Computed values

Compound & Space group & Method & non-dissociative H2O adsorption energy for structures optimised and evaluated with a machine-learning interatomic potential [eV] \\
\hline
(31-3) monoclinic PtIr surface & C2/m, monoclinic & PET-MAD & -0.52 \\